First-principles data

Task: estimate the LDA result for Al2B3N6Y (P-6m2).
Answer: density of states within about 0.4 eV of the Fermi energy 0.174 states/eV per atom

Q: What does GFN1-xTB (tight binding) give for ordered Si0.5Ge0.25Sn0.25 (P-6m2) (+2.4% biaxial strain in the (0001) plane)?
A: The average volume per atom is 25.5 Å³/atom.

Task: estimate the PBE result for BaO6PbZr2 (Pmm2) (-2.4% uniaxial strain along [100]).
Answer: a 4.112 angstrom, cell length b 8.450 angstrom, c-axis lattice parameter 4.306 angstrom, crystal density 6.914 g cm⁻³, mean distance to the closest neighbouring atom 2.183 angstrom and minimum first-shell distance around O 2.009 angstrom

Q: What does PBEsol give for AsBiFe2O6 (R3) (+2% biaxial strain in the (0001) plane)?
A: The strain perpendicular to the (0001) plane is -1.352 %.